Calculated properties

Formula  Space group  System  Method  Remark  Result
C<sub>32</sub>H<sub>26</sub>P<sub>2</sub>O<sub>4</sub>  P-1, #2  -  r2SCAN+D3(BJ)  -  static dielectric constant κ 4.2
BaZnAlGa<sub>2</sub>  Imm2, #44  -  r2SCAN+SOC  -  enthalpy of formation -0.41 eV per atom
GeSiC<sub>2</sub>  R3m, #160  -  r2SCAN+rVV10  -  lowest zone-centre optic mode frequency (negative when imaginary) 175.7 cm-1
SrMg2Ir4Si4  I-42m  -3% uniaxial strain along [100]  GGA-PBEsol  -  theoretical band gap 0.00 eV
LaScAl<sub>2</sub>O<sub>6</sub>  P-3m1, #164  -  MACE-MPA-0 (machine-learned potential)  without LO-TO splitting  highest Γ-point phonon frequency 786 cm-1
Zn2CdTe3  Cmc21  -  GW (G0W0@r2SCAN)  -  theoretical minimum direct energy gap 2.156 eV
PtLi8  I4/mmm  -3.6% biaxial strain in the (001) plane  SCAN+rVV10  -  density of states N(E) averaged over approximately E<sub>F</sub> ± 0.2 eV 0.381 states/eV per atom
Nb2CoIrNi8  P-4m2  -  PBEsol+DMFT  -  highest long-lived on-site d-electron moment in the paramagnetic (PM) phase 1.312 μB; max. instantaneous d moment 1.742 μB; effective mass enhancement 2.624
CaCO<sub>3</sub> (calcium carbonate)  R32, #155  -  RS-DDH  -  theoretical band gap 8.76 eV
Mn<sub>2</sub>NiZnC  P4/mmm, #123  -  vdW-DF2  -  magnetic moment per atom 0.84 μB per atom
LaYScAlO6  R3  +1.6% biaxial strain in the (0001) plane, other dimensions held  r²SCAN  -  theoretical band gap 4.89 eV
CuHgScTe3  Cm  -  MACE-MPA-0 (machine-learned potential)  -  volume per atom 33.1 Å³ per atom